Simulation summary

HSE06@PBE predicts that orthorhombic MgZnSe2 [Pmn2_1, No. 31] has a theoretical band gap of 2.9 eV.
TASK gives Ba2HfO4 [I4/mmm] (at 8 GPa) a theoretical band gap of 4.8 eV.